DFT results

* YTiB4 (space group Pbam): DFT-r2SCAN crystallographic density Dx 4.70 g/cc, formation energy ΔEcp relative to the most competing phases 116 meV atom⁻¹, energy of cohesion 6.35 eV per atom, DOS at EF 0.35 per eV per atom
* Cd5TeSe4 (space group P3m1): r²SCAN+rVV10 crystallographic density Dx 5.64 g/cc, formation energy ΔEcp relative to the most competing phases 12 meV atom⁻¹, energy of cohesion 2.67 eV per atom
* Ruddlesden–Popper Sr3V2O7 (space group I4/mmm): DFT-r2SCAN crystallographic density Dx 5.33 g/cc, formation energy ΔEcp relative to the most competing phases -1 meV atom⁻¹, energy of cohesion 5.92 eV per atom
* MgV4O10 (space group P-1): r²SCAN+U crystallographic density Dx 3.40 g/cc, formation energy ΔEcp relative to the most competing phases 53 meV atom⁻¹